Simulation summary

formula & space group & case & method & result \\
\hline
YSeF & P63mc & - & DFT-r2SCAN & lowest optical-branch frequency at the BZ center (negative for an imaginary mode) 46.64 cm-1; mean electronic dielectric constant ε∞ 4.695; static refractive index n(0) averaged over directions 2.167; Δn (ne − no) 0.080 \\
RbAg3Te2 & P-3m1 & +1.6% biaxial strain in the (0001) plane & DFT-r2SCAN & lowest optical-branch frequency at the BZ center (negative for an imaginary mode) 38.10 cm-1; mean electronic dielectric constant ε∞ 5.054; static refractive index n(0) averaged over directions 2.248; Δn (ne − no) -0.136 \\
InGaS3 & Cmc21 & -1% uniaxial strain along [100] & HSE06+D3(BJ) & lowest optical-branch frequency at the BZ center (negative for an imaginary mode) 44.33 cm-1 \\
Au3Sn6BiSb2 & C2/m & +1.5% uniaxial strain along [001] & PET-OMat-S (machine-learned potential) & lowest optical-branch frequency at the BZ center (negative for an imaginary mode) 44.11 cm-1 \\